Formula	Symmetry	Case	Functional	Remark	Result
rhombohedral ordered HgSe0.5Te0.5 (11-20)	R3m, no. 160	6.9 Å film	r²SCAN	-	mean nearest-neighbour distance 2.680 Å; vertical distance between the film's topmost and bottommost nuclei 5.066 Å; minimum distance between any two atoms 2.613 Å
kesterite-type Cu2ZnSiSe4	-	neutral Zn-on-Si antisite defect, 32-atom cell, from the pure elements	LDA	doubtful: it includes the strain energy of another functional's geometry	E_f 0.58 eV
rhombohedral LaNi2Si (11-20)	R-3m, no. 166	6.0 Å film	r²SCAN	-	density of electronic states g(E) within roughly 0.2 eV on either side of the Fermi level 0.989 states/eV per atom
cubic Cs2MnF6	Fm-3m, no. 225	-	r²SCAN	-	largest local spin magnetic moment μ_spin 2.781 μB
orthorhombic CuAl5	Cmmm, no. 65	-	PBEsol	-	a 3.945 Å; b-axis lattice constant 11.76 Å; unit-cell parameter c 3.939 Å; theoretical density 3.608 g/cc; mean nearest-neighbour distance 2.740 Å; minimum distance between any two atoms 2.736 Å
rhombohedral ordered Mg0.5Zn0.5O (11-20)	R-3m, no. 166	9.0 Å film	PBEsol	-	ionization energy 4.86 eV
trirutile MgTa2O6 (100)	-	9.5 Å film	HSE06@PBE	-	electron affinity 4.20 eV
Co2NiSi6	Immm	-	SevenNet-l3i5 (machine-learned potential)	-	ΔEf -0.47 eV atom⁻¹